{"compound": "BiScS2(111) surface", "space_group": "C2/c", "method": "r2SCAN+rVV10", "surface energy γ [J/m2]": 0.56}